| crystal | space group | system | theory | remark | result | observed |
|---|---|---|---|---|---|---|
| CsCl-type RuTi | - | - | r²SCAN | - | lattice constant a 3.066 Å | a = 3.067 Å (B2) |
| GdFeO3-type O3VY | - | (001) face, 10.4 Å film | r²SCAN | - | net magnetic moment 0.40 μB per atom | - |
| cubic O6OsRa2Y | Fm-3m | sulfur substituting for oxygen, 1 in 18 | r2SCAN+D3(BJ) | not the ground state | substitution energy 3.36 eV | - |
| trigonal Cs2I6Th | P-3m1 | (0001) face, 13.7 Å film | HSE | - | surface energy 0.02 J/m² | - |